Calculated properties

Crystal  Symmetry  Theory  Result
BeGeO3  Aem2  DFT-r2SCAN  mass density 3.76 g cm⁻³; E_compound − E_competing phases 55 meV/atom; cohesive energy 5.48 eV/atom
Ba2Sr4Au3Bi3  I4/mmm  r²SCAN+rVV10  mass density 7.87 g cm⁻³; E_compound − E_competing phases 36 meV/atom; cohesive energy 3.58 eV/atom
lithium strontium oxide LiSrO  P4/nmm  DFT-r2SCAN  mass density 3.37 g cm⁻³; E_compound − E_competing phases 21 meV/atom; cohesive energy 4.04 eV/atom; Fermi-level density of states 0.17 per eV per atom
O20Ta2Ti3V4W  Cm  r²SCAN+U  mass density 5.41 g cm⁻³; E_compound − E_competing phases 24 meV/atom
Tc3H  R-3c  DFT-r2SCAN  mass density 11.02 g cm⁻³; E_compound − E_competing phases 24 meV/atom; Fermi-level density of states 0.64 per eV per atom
2H-copper scandium oxide  -  DFT-r2SCAN  mass density 4.59 g cm⁻³; cohesive energy 5.99 eV/atom
hafnium rhodium boride HfRh3B  Pm-3m  DFT-r2SCAN  mass density 12.03 g cm⁻³; E_compound − E_competing phases 43 meV/atom; cohesive energy 6.59 eV/atom; Fermi-level density of states 0.02 per eV per atom
CaLa3Si8  P6/mmm  DFT-PBEsol  mass density 4.56 g cm⁻³; E_compound − E_competing phases 38 meV/atom; Fermi-level density of states 0.70 per eV per atom
tetraphosphorus triselenide  R3m  DFT-r2SCAN  mass density 2.91 g cm⁻³; E_compound − E_competing phases 19 meV/atom; cohesive energy 3.09 eV/atom
KSr3Ta4O12  Im-3  DFT-r2SCAN  mass density 7.78 g cm⁻³; E_compound − E_competing phases 27 meV/atom; cohesive energy 6.72 eV/atom; Fermi-level density of states 0.19 per eV per atom
indium aluminum oxide InAlO3  Pna2_1  DFT-r2SCAN  mass density 5.59 g cm⁻³; E_compound − E_competing phases 70 meV/atom; cohesive energy 5.41 eV/atom
LuNbO3  P21  r²SCAN+rVV10  mass density 8.64 g cm⁻³; E_compound − E_competing phases -49 meV/atom; cohesive energy 7.30 eV/atom
trifluorosulfonium tetrafluoroborate  P2_13  r²SCAN+rVV10  mass density 2.44 g cm⁻³; E_compound − E_competing phases 19 meV/atom; cohesive energy 4.10 eV/atom
Ra3Sc2IrO9  P-3m1  DFT-r2SCAN  mass density 8.14 g cm⁻³; E_compound − E_competing phases -39 meV/atom; cohesive energy 5.77 eV/atom
hafnium zirconium nitride HfZrN2  P4/mmm  DFT-r2SCAN  mass density 10.47 g cm⁻³; E_compound − E_competing phases 63 meV/atom; cohesive energy 7.34 eV/atom; Fermi-level density of states 0.31 per eV per atom
iron vanadium oxide FeV2O6  C2/c  r²SCAN+U  mass density 2.86 g cm⁻³; E_compound − E_competing phases 59 meV/atom